Simulation summary

a-In-Ga-O (cation ratio In:Ga = 1:5), O atom (bonded to 1 In and 2 Ga; 3.22 Å from the defect) at interstitial H (charge -1; as H on metal; nearest metals Ga at 1.6 Å, Ga at 2.3 Å, Ga at 2.4 Å, Ga at 2.8 Å and Ga at 3.0 Å) by r2SCAN (remark: such values missed their lab check; a learned potential made the glass; usually not the lowest form at this charge) -> quadrupole coupling C_Q of ¹⁷O 5.67 MHz, field-gradient asymmetry η 0.89
amorphous phase of In-Ga-Zn-O with 5:1:3 cation stoichiometry, O atom (bonded to 4 In; 3.03 Å from the defect) at interstitial H (charge +1; as a hydroxyl; nearest metals Ga at 2.3 Å, In at 2.5 Å, Ga at 2.8 Å, In at 2.9 Å and Zn at 3.0 Å) by HSE06 on r²SCAN geometries (remark: such values missed their lab check; a learned potential made the glass; includes a lasting rearrangement of the glass; the sign means little, as η is near 1) -> quadrupole coupling C_Q of ¹⁷O -1.54 MHz
a-In-Zn-O (cation ratio In:Zn = 1:5), O atom (bonded to 4 Zn; 2.76 Å from the defect) at an O vacancy holding one H (charge -1; as H on metal; the missing O was bonded to 2 In and 2 Zn; nearest metals Zn at 1.8 Å, Zn at 2.0 Å, In at 2.3 Å, In at 2.7 Å and Zn at 3.4 Å) by HSE06 on r²SCAN geometries (remark: such values missed their lab check; a learned potential made the glass; it may ionize in a larger cell; metals trap two of the electrons, and in HSE06 such forms are almost never as stable as charge +1) -> quadrupole coupling C_Q of ¹⁷O 3.04 MHz
a-In-Zn-O (cation ratio In:Zn = 1:2), O atom (bonded to 3 In and 1 Zn at 2.00 to 2.17 Å), melt-quench model no. 7, without defects by HSE06 on r²SCAN geometries (remark: such values missed their lab check; a learned potential made the glass) -> quadrupole coupling C_Q of ¹⁷O 1.67 MHz
a-Ga-Zn-O (cation ratio Ga:Zn = 1:2), O atom (bonded to 1 Ga and 3 Zn at 1.88 to 2.09 Å), melt-quench model no. 6, without defects by r2SCAN (remark: such values missed their lab check; a learned potential made the glass) -> quadrupole coupling C_Q of ¹⁷O 1.59 MHz, field-gradient asymmetry η 0.70
amorphous In-Ga-Zn oxide (In:Ga:Zn = 3:2:1), O atom (bonded to 3 In; 3.43 Å from the defect) at an O vacancy (charge +2; the missing O was bonded to 1 In, 2 Ga and 1 Zn; nearest metals In at 2.3 Å, Zn at 2.4 Å, Ga at 2.6 Å, Ga at 2.7 Å and Ga at 3.1 Å) by LAK on r²SCAN geometries (remark: such values missed their lab check; a learned potential made the glass) -> quadrupole coupling C_Q of ¹⁷O 4.86 MHz
melt-quenched amorphous InGaZnO$_4$ (quench rate 3 K/ps), O atom (bonded to 1 In and 2 Ga; 3.91 Å from the defect) at interstitial H (charge -1; as a hydroxyl; nearest metals Ga at 2.4 Å, Zn at 2.4 Å, In at 2.5 Å, In at 2.8 Å and Ga at 3.3 Å) by HSE06 on r²SCAN geometries (remark: such values missed their lab check; a learned potential made the glass; it may ionize in a larger cell; metals trap two of the electrons, and in HSE06 such forms are almost never as stable as charge +1; includes a lasting rearrangement of the glass; the sign means little, as η is near 1) -> quadrupole coupling C_Q of ¹⁷O -4.30 MHz
Ga$_2$O$_3$ (amorphous), O atom (bonded to 3 Ga; 3.96 Å from the defect) at interstitial H (charge -1; as H on metal; nearest metals Ga at 1.6 Å, Ga at 2.5 Å, Ga at 3.0 Å, Ga at 3.2 Å and Ga at 3.3 Å) by HSE06 on r²SCAN geometries (remark: such values missed their lab check; a learned potential made the glass; usually not the lowest form at this charge; includes a lasting rearrangement of the glass) -> quadrupole coupling C_Q of ¹⁷O 4.90 MHz
a-In-Ga-O (cation ratio In:Ga = 3:1), O atom (bonded to 3 In and 1 Ga; 3.44 Å from the defect) at interstitial H (charge -1; as H on metal; nearest metals Ga at 1.7 Å, In at 2.0 Å, Ga at 2.6 Å, In at 3.6 Å and Ga at 3.7 Å) by r2SCAN (remark: such values missed their lab check; a learned potential made the glass; usually not the lowest form at this charge) -> quadrupole coupling C_Q of ¹⁷O 2.65 MHz, field-gradient asymmetry η 0.18
a-In-Zn-O (cation ratio In:Zn = 1:3), O atom (bonded to 1 In and 3 Zn at 1.92 to 2.15 Å), melt-quench model no. 6, without defects by r2SCAN (remark: such values missed their lab check; a learned potential made the glass) -> quadrupole coupling C_Q of ¹⁷O 0.73 MHz, field-gradient asymmetry η 0.66
amorphous phase of In-Ga-Zn-O with 1:3:6 cation stoichiometry, O atom (bonded to 1 Ga and 3 Zn; 2.86 Å from the defect) at an O vacancy holding one H (charge +1; as H on metal; the missing O was bonded to 2 Ga and 1 Zn; nearest metals Ga at 1.8 Å, Ga at 1.8 Å, Zn at 2.6 Å, Zn at 3.2 Å and Ga at 3.4 Å) by HSE06 on r²SCAN geometries (remark: such values missed their lab check; a learned potential made the glass; the sign means little, as η is near 1) -> quadrupole coupling C_Q of ¹⁷O -3.75 MHz
amorphous In-Zn oxide (In:Zn = 2:1), O atom (bonded to 3 In and 1 Zn at 2.06 to 2.40 Å), defect-free, quenched sample 4 by HSE06 on r²SCAN geometries (remark: such values missed their lab check; a learned potential made the glass) -> quadrupole coupling C_Q of ¹⁷O 3.07 MHz
a-In-Ga-O (cation ratio In:Ga = 1:1), O atom (bonded to 2 In and 1 Ga; 3.81 Å from the defect) at interstitial H (charge -1; as H on metal; nearest metals In at 1.8 Å, In at 2.1 Å, In at 3.1 Å, Ga at 3.3 Å and Ga at 3.3 Å) by r2SCAN (remark: such values missed their lab check; a learned potential made the glass; usually not the lowest form at this charge; includes a lasting rearrangement of the glass) -> quadrupole coupling C_Q of ¹⁷O 5.39 MHz, field-gradient asymmetry η 0.23
amorphous In-Ga-Zn oxide (In:Ga:Zn = 1:3:2), O atom (bonded to 2 In and 2 Ga; to 1 In and 2 Ga without the defect; 3.43 Å from the defect) at an O vacancy (charge +2; the missing O was bonded to 3 Ga and 1 Zn; nearest metals Ga at 2.1 Å, Ga at 2.3 Å, Ga at 2.3 Å, Zn at 2.4 Å and Ga at 3.0 Å) by r2SCAN (remark: such values missed their lab check; a learned potential made the glass) -> quadrupole coupling C_Q of ¹⁷O 3.86 MHz, field-gradient asymmetry η 0.53
amorphous phase of In-Ga-Zn-O with 1:2:1 cation stoichiometry, O atom (bonded to 2 In, 1 Ga and 1 Zn at 1.95 to 2.24 Å), melt-quench model no. 7, without defects by r2SCAN (remark: such values missed their lab check; a learned potential made the glass) -> quadrupole coupling C_Q of ¹⁷O -1.07 MHz, field-gradient asymmetry η 0.80
amorphous phase of In-Ga-Zn-O with 3:1:1 cation stoichiometry, O atom (bonded to 1 In, 1 Ga and 1 Zn; 3.53 Å from the defect) at interstitial H (charge +1; as a hydroxyl; nearest metals Ga at 2.4 Å, In at 2.6 Å, Ga at 2.6 Å, In at 2.9 Å and In at 2.9 Å) by LAK on r²SCAN geometries (remark: such values missed their lab check; a learned potential made the glass) -> quadrupole coupling C_Q of ¹⁷O 3.67 MHz